Simulation summary

GeSi5 (space group Imm2), at 8 GPa by GFN1-xTB (tight binding) => volume per atom 20.7 Å^3/atom
Na2Si2Se5 (space group Cmcm, orthorhombic), -0.75% biaxial strain in the (100) plane by PBEsol => volume per atom 26.1 Å^3/atom